First-principles data

MACE-MPA-0 (machine-learned potential) run on ordered Ge0.375Si0.625 (space group No. 6), P_Si (site 1 of 5), 1 in 20 finished: substitutional energy = -0.10 eV
HSE06@PBE run on HfSnO4(010) (space group No. 65), 13.7 Å film finished: calculated lowest direct band-gap energy E_dir = 3.713 eV
PBE run on tetragonal lanthanum carbide(110) (space group No. 139), 11.2 Å film finished: E_surf = 0.55 J/m²
HSE06@PBE run on MgZnO2 (space group P3m1), (11-20) surface, 6.5 Å film finished: electron affinity (EA) = 3.27 eV
PBEsol run on Hf4ZrTi2IrSi8 (space group Pm) finished: density of states within about 0.4 eV of the Fermi energy = 0.429 states/eV per atom, energy relative to the composition-weighted average of Hf4Ti3IrSi8 and Hf4Zr3IrSi8 in their Pm forms = -0.372 meV atom⁻¹
r2SCAN run on rock-salt zinc(II) oxide(110) (space group No. 225), 6.0 Å film finished: mean distance to the closest neighbouring atom = 2.007 angstrom, z_max − z_min of the slab's atomic positions = 4.438 angstrom, minimum interatomic distance = 2.003 angstrom
PBE+D3(BJ) run on antimony(III) selenide (Sb2Se3) (space group No. 62), O_i^0, 40-atom cell finished: largest atomic shift in the host crystal = 0.686 angstrom
PET-MAD-S 1.6 (machine-learned potential) run on Pb3GeTeSe3 (space group No. 8) finished: cell volume per atom = 30.7 Å³ per atom